Computed values

| formula | system | theory | remark | core-level Ga 2p binding-energy shift (relative to its element's mean in the defect-free film) [eV] |
|---|---|---|---|---|
| amorphous Ga2O3 | Ga atom (neighbours O at 1.87, 1.88, 1.92, 1.94 and 2.22 Å; nearest metal Ga at 2.81 Å; 2.31 Å from the defect) at an O vacancy (charge +2; the missing O was bonded to 3 Ga; nearest metals Ga at 2.2 Å, Ga at 2.3 Å, Ga at 2.7 Å, Ga at 3.3 Å and Ga at 3.8 Å) | r2SCAN ΔSCF | not checked against measurements; a learned potential made the glass; without the cell's charged background, about 0.2 eV higher per unit of positive charge | 0.54 |